tetragonal TiPbO₃ in P4mm, tetragonal, +1% (001) biaxial strain / revTPSS (remark: doubtful: the result may have an error that comes from the set-up or the analysis) / m_e* 0.78 m_0
ZrPbO₃ in P4mm, tetragonal, -1% (001) biaxial strain / PBEsol / minimum optical phonon frequency ω_min at the Γ point (imaginary modes negative) -46.14 1/cm
ZrHf₃S₇Se in Cm, monoclinic, -2.4% axial strain in the [010] direction / PBE+D3(BJ) / m_e* 0.38 m_0
CdMnPI in Cm, +2% biaxial strain in the (001) plane / optB86b-vdW / calculated band-gap energy 0.00 eV